Computed values

- a-InGaZnO₄, Ga atom (neighbours O at 1.79, 1.82, 1.94 and 2.06 Å; nearest metal Ga at 2.90 Å; 2.28 Å from the defect) at an O vacancy (charge +2; the missing O was bonded to 2 Ga and 1 Zn; nearest metals Zn at 1.6 Å, Ga at 2.3 Å, Ga at 2.3 Å, Ga at 2.6 Å and Ga at 3.2 Å): LAK on r2SCAN geometries (remark: such values missed their lab check; a learned potential made the glass) ⁷¹Ga quadrupolar coupling constant C_Q 56.2 MHz, EFG tensor asymmetry 0.74